gamma-GaSe [R3m] was studied in r2SCAN+rVV10, where its magnetic moment per atom equals 0.0 μ_B/atom.
NiP8 [C2/m] was studied in r²SCAN, where its magnetic moment per atom equals 0.0 μ_B/atom.
In2MgNa [#123] was studied in r²SCAN, where its magnetic moment per atom equals 0.0 μ_B/atom.
KLaTe2 [R-3m] was studied in r²SCAN, where its magnetic moment per atom equals 0.0 μ_B/atom.
Within r²SCAN, BeKB3N4 [#26] is found to have a magnetic moment per atom of 0.0 μ_B/atom.
Within LDA, VNaO3 [#161] is found to have a magnetic moment per atom of 0.0 μ_B/atom.
Within r²SCAN, SnRh2Li [#225] is found to have a magnetic moment per atom of 0.0 μ_B/atom.
NH4In2Br3 [#3] was studied in r²SCAN, where its magnetic moment per atom equals 0.0 μ_B/atom.